K2MnS2(010) in Ibam, #72 (K termination above S) was studied in r²SCAN+rVV10, where its depth of empty surface states below the conduction band minimum equals 0.28 eV and its direction-averaged surface stress (tensile positive) equals 0.4 N/m.